PBEsol gives IrNiSb2Sr (P4/nmm) a lowest zone-centre optic mode frequency (negative when imaginary) of -38.38 cm^-1.

PBEsol predicts that MnN2Ni (I-42d) has a lowest zone-centre optic mode frequency (negative when imaginary) of -48.31 cm^-1.

PET-OMAD-S (machine-learned potential) gives BiC2GeHf4 (P-6m2) a lowest zone-centre optic mode frequency (negative when imaginary) of 50.35 cm^-1.

SevenNet-l3i5 (machine-learned potential) predicts that ClF2GeK (P2_1/m) has a lowest zone-centre optic mode frequency (negative when imaginary) of 37.24 cm^-1.